Calculated properties

the reaction ZrF2* + H* → ZrF* + HF* on Si-terminated ZrSi2(021) (axes c < a < b) by harmonic transition-state theory on r2SCAN+rVV10//rev-vdW-DF2 (remark: the same calculation in rev-vdW-DF2 missed its lab check on barriers; the saddle is only one stage's, and another may be higher; DFT didn't follow the whole path) => log10 of the forward rate constant in s⁻¹ at 200 °C, per site at unit coverages -10.5, log10 of the forward rate constant in s⁻¹ at 300 °C, per site at unit coverages -6.2, log10 of the forward rate constant in s⁻¹ at 400 °C, per site at unit coverages -3.1, log10 of the reverse rate coefficient in s⁻¹ per surface site at 300 °C, for unit coverages of the reacting species 11.2
the gas-phase oxygen transfer Pt(CH3)2(CO)2 + N2O → PtO(CH3)2(CO)2 + N2 by ωB97X-D3(BJ) (remark: a species has a lower, rearranged form) => distance between the newly bonded Pt and O atoms in the first product 1.82 Å, Pt–O Mayer bond order in the first product (new bond) 1.32, Hirshfeld stockholder charge on the first product's platinum atom 0.49 e
initially bare Mo(110), then modified (added H: 1.2 per nm²), recoil ejection of MoH from the surface, kick along the outward normal to the group MoH as a whole with ligands that it shared with its neighbours, which has 10 Mo-Mo and 2 H-Mo bonds to the surface and whose Mo lies 1.11 Å below the highest atom, 0.84 nm² cell at 0 K, one trajectory after a recoil of 7.852 eV by r2SCAN molecular dynamics => ΔE<sub>pot</sub>(t = 143.29 fs) 6.83 eV, ΔE<sub>pot</sub>(t = 186.95 fs) 7.01 eV, ΔE<sub>pot</sub>(t = 236.82 fs) 7.29 eV
hydrogen-terminated Si<sub>0.5</sub>Ge<sub>0.5</sub> (100) in the 2×1 reconstruction with singly capped dimer atoms, recoil ejection of Ge from the surface, kick along the outward normal to the Ge atom, which has 3 Ge-Ge and 1 Ge-Si bonds to the surface and lies 2.66 Å below the highest atom, 1.22 nm² cell at 0 K, one trajectory after a recoil of 11.21 eV by r2SCAN molecular dynamics => local moment μ_Ge (within atomic spheres, t = 87.49 fs) 0.00 μB, local moment μ_Ge (within atomic spheres, t = 102.89 fs) 0.00 μB, local moment μ_Ge (within atomic spheres, t = 124.89 fs) 0.53 μB, local moment μ_Ge (within atomic spheres, t = 149.09 fs) 0.60 μB, local moment μ_Ge (within atomic spheres, t = 177.69 fs) 0.68 μB, local moment μ_Ge (within atomic spheres, t = 217.29 fs) 0.74 μB
wurtzite GaN (space group P63mc), As on N's site next to Li on Ga's site, charge -1, spin 1/2, about C3v symmetry, nucleus: As with 3 Ga at 2.30 Å and 1 Li at 2.39 Å, part of the defect and with the most spin by DD-PBE0 on HSE06 geometries => eQV_zz/h at the ⁷⁵As nucleus 182 MHz, spin-up minus spin-down electron count in the atom's Voronoi cell 0.453 electrons
F⁻-induced cleavage of the Si-C bond of SiF<sub>3</sub>-CF<sub>3</sub> in water (cluster model of an as-deposited or plasma-treated low-k film), 3 further explicit waters, etchant at 1 mol/L, associative path by PBE0-D3(BJ)/SMD//B3LYP-D4 (remark: this method missed its lab check) => Gibbs free energy at 25 °C of adduct intermediate Int1 referenced to the infinitely separated reactants -76.1 kJ/mol, Gibbs energy of the Si–O bond-forming transition state (TS2) at 25 °C measured from the reactants at infinite separation -60.9 kJ/mol, G<sub>rel</sub> of intermediate 2 (adduct, 25 °C, reference: reactants at infinite separation) -85.2 kJ/mol, ΔG<sub>TS3</sub> (relative to separated reactants, Si-C breaking, H transfer, T = 25 °C) 29.0 kJ/mol, Gibbs energy ΔG of the post-reactive complex relative to the reactants at infinite separation (25 °C) -169.8 kJ/mol
otherwise uncovered (110) surface of GaSb, reaction H2(g) + Cl* → H* + HCl(g) (exchange with a surface group; the molecule's H atom bonds to the surface group's Cl atom, and the rest of the molecule stays on the surface) at a surface Ga atom, a neighbouring Sb bears H, 1.58 nm² cell by RPBE//r2SCAN+rVV10 (remark: not checked against measurements) => binding energy before reaction (negative if bound) 0.05 eV, ΔE<sub>rxn</sub> from the separated reactants to the separated products 0.92 eV, reaction energy from separated reactants to adsorbed products, before desorption 0.88 eV, desorption energy E<sub>des</sub> (gaseous product) 0.04 eV
Re (space group P63/mmc), in shear on (10-10) along [-12-10], other stresses relaxed by r2SCAN meta-GGA (remark: in r2SCAN the structure is unstable, or nearly so, even before it's strained) => modulus of rigidity at low strain 171 GPa
a-Ga<sub>2</sub>O<sub>3</sub>, O atom (bonded to 3 Ga; 2.84 Å from the defect) at interstitial H (charge -1; as H on metal; nearest metals Ga at 1.7 Å, Ga at 1.8 Å, Ga at 2.6 Å, Ga at 2.9 Å and Ga at 3.2 Å) by HSE06 on r2SCAN geometries (remark: such values missed their lab check; a learned potential made the glass; usually not the lowest form at this charge) => ¹⁷O quadrupolar coupling constant C_Q 5.33 MHz
gaseous Mg(NH2)(NEt2), name: amido(diethylamido)magnesium by binary-encounter-Bethe (BEB) theory on G0W0 levels//ωB97X-D3(BJ) (remark: not checked against measurements) => total ionization cross section at an incident electron energy of 8 eV 0.0905 Å², total ionization cross section at an incident electron energy of 10 eV 0.768 Å², total ionization cross section at an incident electron energy of 12 eV 1.67 Å², total ionization cross section at an incident electron energy of 15 eV 3.92 Å², total ionization cross section at an incident electron energy of 20 eV 8.52 Å², total ionization cross section at an incident electron energy of 30 eV 14.9 Å²
amorphous In-Ga-Zn oxide (In:Ga:Zn = 5:1:6), O atom (bonded to 2 In and 1 Zn; 3.65 Å from the defect) at an O vacancy holding one H (charge +1; as H on metal; the missing O was bonded to 3 In and 1 Zn; nearest metals Zn at 2.0 Å, In at 2.3 Å, In at 2.4 Å, In at 2.8 Å and In at 2.8 Å) by r2SCAN meta-GGA (remark: such values missed their lab check; a learned potential made the glass) => ¹⁷O quadrupolar coupling constant C_Q 4.10 MHz, asymmetry η<sub>Q</sub> of the quadrupole coupling tensor 0.62
ruthenium monosilicide (space group Pm-3m, no. 221), indium hopping between interstitial positions by RPBE on r2SCAN geometries (remark: not checked against measurements) => barrier to long-range 3D migration 3.09 eV, transition-state solution energy of In, highest saddle, vs. elemental bulk In 10.72 eV
O interstitial near the amorphous HfO<sub>2</sub>/amorphous InGaZn<sub>4</sub>O<sub>7</sub> interface, 1.0 Å into the amorphous InGaZn4O7 from interface 2, bonded to 2 O at charge +2, bonded to 2 Hf + 1 Zn at charge -2 by r2SCAN meta-GGA (remark: one site in one model; the glass itself may hold the carrier; the defect moves or rebonds away from this site; the same calculation in HSE06 missed its lab check) => ε(+2/0) − E<sub>VBM</sub>, a-InGaZn<sub>4</sub>O<sub>7</sub> 0.15 eV
hafnia (space group Pca2<sub>1</sub>, no. 29), hafnium-site titanium (Ti<sub>Hf</sub>), charge +1, spin 1/2, about C1 symmetry, nucleus: O with 1 Ti at 1.89 Å and 2 Hf at 2.22 to 2.52 Å, 2.29 Å from the atom with the most spin by PBEsol on HSE06 geometries (remark: a lower, rearranged state exists; the electron may be partly the host's own) => a<sub>iso</sub>(¹⁷O) -25.4 MHz, ¹⁷O anisotropic hfi parameter (A∥ − a)/2 -52.9 MHz, oxygen-17 quadrupole coupling constant (QCC) -4.98 MHz, spin-up minus spin-down electron count in the atom's Voronoi cell 0.348 electrons
the reaction SiI2N(CH3)2* → SiIN(CH3)2* + I* on Si-terminated HfSi(210) (axes b < c < a) by r2SCAN+rVV10//rev-vdW-DF2 (remark: the same calculation in rev-vdW-DF2 missed its lab check; no saddle, as the path falls straight to the products) => proposed-path barrier height above the adsorbed initial state 0.13 eV
amorphous ternary oxide containing indium and zinc in a mole ratio of 1 to 5, Zn atom (bonded to 4 O; 3.51 Å from the defect) at interstitial H (charge +1; as a hydroxyl; nearest metals Zn at 2.2 Å, Zn at 2.4 Å, Zn at 2.4 Å, Zn at 2.7 Å and In at 2.7 Å) by r2SCAN meta-GGA (remark: such values missed their lab check; a learned potential made the glass; includes a lasting rearrangement of the glass) => ⁶⁷Zn NQCC (C_Q) 11.9 MHz, asymmetry η<sub>Q</sub> of the quadrupole coupling tensor 0.69
OH-terminated α-cristobalite SiO<sub>2</sub>(101) with 4.9 single Si-OH groups per nm², band of the O-H stretch of hydrogen-bonded OH bonded to Si (one mode per cell) at the reacting site after the step O-H* + Hf(MeCp)2Me(OMe) → O-Hf(MeCp)Me(OMe)* + MeCpH, 1.6 nm² cell by r2SCAN+rVV10 (remark: not checked against measurements; the product may have lower forms) => infrared intensity I<sub>⊥</sub> (per cell, field perpendicular to the surface plane) 310 km/mol
germanium, aluminum-hydrogen pair (Al<sub>Ge</sub>–H<sub>i</sub>), at the measured lattice, charge 0, Cs symmetry, local vibrational mode: the 3rd highest of 5 by r2SCAN meta-GGA (remark: the cell may be too small) => Δω<sub>harm</sub> (H→D at the defect) -1.2 cm^-1, H/D wavenumber ratio in the harmonic approximation on deuteration of the defect 1.003
SiH<sub>2</sub>I<sub>2</sub> on Si/Ti-terminated Ti<sub>5</sub>Si<sub>3</sub>(0001) by detailed balance with unit sticking on rev-vdW-DF2 (remark: this method missed its lab check on binding energies; the program warned about an electronic state; an adsorbate has partly split; some starts fell apart, so it may be short-lived) => log10 k<sub>des</sub>(200 °C) in s⁻¹ -16.0, log10 k<sub>des</sub>(300 °C) in s⁻¹ -10.3, log10 k<sub>des</sub>(400 °C) in s⁻¹ -6.3
Sc-doped rutile TiO<sub>2</sub> with 2 Sc replacing Ti and 1 O vacancy per 8 formula units, lowest arrangement found, (110) film clamped to the lattice of IrO2, space group Imm2 by r2SCAN+rVV10 (remark: not checked against measurements; for one orientation of the dopants; the film keeps a shear from its dopants' order) => imposed in-plane lattice strain via the basal cell edge (+ = tensile) -3.52 %, imposed in-plane lattice strain via the c-axis length (+ = tensile) 3.47 %
aqueous conversion of [Ge(C2H2O3)(OH)3]⁻ (trigonal bipyramidal, singlet, ligand bound by 1 alcohol O and 1 carboxyl O) to [Ge(C2H3O3)(OH)4]⁻ (trigonal bipyramidal, singlet, ligand bound by 1 carboxyl O, protonated at alcohol O), balanced by liquid water; ligand, in any protonation state: glycolate by LC-ωPBE-D3(BJ)/SMD//B3LYP-D4 with no outer waters (remark: not checked against measurements) => standard-state Gibbs free energy change (25 °C) 32.9 kJ/mol
AlIr (space group Pm-3m, no. 221), isolated 0.43 nm thick (111) slab, 5 atomic layers, both faces Al-terminated, 300 K, current along [1-21] by r2SCAN meta-GGA (remark: not checked against measurements) => conductance per unit width in the ballistic limit 3.57 G₀/nm, specific ballistic conductance G<sub>b</sub>/A 0.640 ×10¹⁵ S/m², per-area ballistic conductance ratio (G/A)/(G/A)_bulk 2.07, CRTA conductivity divided by the bulk value at identical τ 1.06
interstitial molecular O<sub>2</sub> in amorphous indium gallium oxide (In:Ga = 1:5), mean over sites beside voids, Fermi level at the conduction band minimum, against O2 gas by HSE06 hybrid DFT (remark: a learned potential made the glass; not checked against measurements, and a related check on crystals missed; without dispersion) => E<sub>form</sub>, charge state 0 1.07 eV, E<sub>form</sub>, charge state -1 0.00 eV, E<sub>form</sub>, charge state -2 -0.70 eV
aluminum nitride, interstitial nitrogen (N<sub>i</sub>), net spin 1 μB at charge +2 and 2 μB at charge +1 by r2SCAN + one-dimensional multiphonon theory with HSE06 coupling (remark: one charge would lose its carrier to a band; other routes probably dominate; depends on where the coupling is taken; such values missed their lab check badly, and real capture can be far faster) => hole capture cross section by direct multiphonon emission at 300 K for the defect in charge state +1 1.1e-23 cm²